Computed values

r2SCAN meta-GGA gives K2In2SnO6 (space group C2/m) an average volume per atom of 15.5 Å³/atom.